Computed values

GGA-PBEsol gives Cu4Pd8ScY3 [#71] an electronic density of states near the Fermi level (within about 0.4 eV) of 0.313 states/eV per atom and a mixing energy relative to ScPd2Cu and YPd2Cu in the I4/mmm structure of 3.892 meV atom⁻¹.
optB88-vdW predicts that Sc5Ir6Sn [C2/m] has an electronic density of states near the Fermi level (within about 0.4 eV) of 0.338 states/eV per atom.
r²SCAN gives a neutral silver vacancy (site 4 of 5) in GaZn3Ag12 [#123] (32-atom cell) an electronic density of states near the Fermi level (within about 0.4 eV) of 0.271 states/eV per atom.
r²SCAN predicts that a neutral platinum vacancy (site 1 of 2) in SnPt6Ba2Ge [#12] (30-atom cell, from the pure elements) has an energy of formation of 0.73 eV.
LDA predicts that Mo3W2S9Se [#8] (remark: doubtful) has an effective mass of electrons of 0.65 m_0.
LDA predicts that a freestanding sheet of VHfS2Te2 [#10] (1 layer) has an electronic density of states near the Fermi level (within about 0.2 eV) of 0.685 states/eV per atom, a near-EF spin polarization of 58.70 % and a maximum atom-resolved spin moment of 1.047 μB.
HSEsol gives NiRh3 [#69] a total magnetic moment per atom of 0.54 μB/atom.
LDA gives CoCuAl2 [Cmme] an electronic density of states near the Fermi level (within about 0.4 eV) of 0.154 states/eV per atom.